First-principles data

Q: What does hybrid DFT (HSE06) give for S$_\text{Se}$ in orthorhombic Cs$_2$Li$_2$ZrSe$_4$ [No. 21] (1 out of 16)?
A: The substitution energy E$_{sub}$ is -0.16 eV.